First-principles data

Within DFT-r2SCAN, Na5Ca2 (I4/mmm) is found to have a mass density of 1.18 g cm⁻³, an energy relative to competing phases of 19 meV atom⁻¹, a cohesive energy per atom of 1.35 eV atom⁻¹ and an electronic density of states at the Fermi level N(E<sub>F</sub>) of 0.72 per eV per atom. Within r²SCAN+U, rhombohedral NiFe<sub>2</sub>Ti<sub>3</sub>(PO<sub>4</sub>)<sub>6</sub> (R3) is found to have a mass density of 3.36 g cm⁻³ and an energy relative to competing phases of 18 meV atom⁻¹.